First-principles data

free film of polar orthorhombic (Pmn21) HfO2, bare, from bulk and surface energies alone by PBEsol on r2SCAN+rVV10 geometries (remark: the same calculation in r2SCAN+rVV10 missed its lab check; rough under about 2 nm) -> thickness below which it is more stable than the monoclinic (P21/c) phase (at that phase's density) 0.85 nm
InGaZnO4 (IGZO) in P2/m, Sn–O complex (Sn_Ga–O_i), ordered cation sublattice, most stable configuration taken separately for each charge state by DD-r2SCAN (remark: not checked against measurements) -> ΔV_rel (q = -1, EF = EV) 17.1 Å^3, V_rel (q = -1, EF = CBM) 13.4 Å^3, sensitivity of the defect formation energy to biaxial tensile strain in the (001) plane, charge state -1, electron chemical potential at the VBM -306 meV/%, formation energy strain slope, uniaxial tension ∥ [100], q = -1, EF − E_VBM = 0 -82 meV/%